First-principles data

Crystal & Space group & System & Functional & ¹³C hyperfine A-tensor eigenvalue closest to zero [MHz] & Principal ¹³C hyperfine coupling constant of intermediate magnitude [MHz] & Largest-magnitude principal value of the ¹³C hyperfine tensor [MHz] & Core contribution to A_iso(¹³C) [MHz] \\
\hline
4H-silicon carbide & P63mc & chlorine dopant on a carbon site paired with a silicon vacancy, 4H polytype, charge 0, spin 1/2, on the hexagonal site of C and the quasi-cubic site of Si, about C1 symmetry, nucleus: C with 4 Si at 1.87 to 1.90 Å, 2.93 Å from the atom with the most spin & HSE06 & 11.7 & 11.9 & 21.5 & -3.06 \\
C (carbon) & Fd-3m & lattice vacancy, charge +1, spin 1/2, about C2v symmetry, nucleus: C with 4 C at 1.48 to 1.55 Å, 1.48 Å from the atom with the most spin, mean of 2 alike & HSE06 & -8.55 & -14.6 & -15.1 & 1.22 \\